We ran DD-PBE0 on Cl on O's site in amorphous InGaZnO4 of low density (4.75 g/cm³) (at an O site originally bonded to Ga at 1.83 Å, Zn at 2.00 Å, In at 2.06 Å, Fermi level at the conduction band minimum, against ½Cl2 and ½O2) (remark: a learned potential made the glass; not checked against measurements; one site in one model; the ion has left its site, so it's more like an interstitial near a neutral vacancy) and found that its charged-state formation energy (q = -1) is 1.72 eV.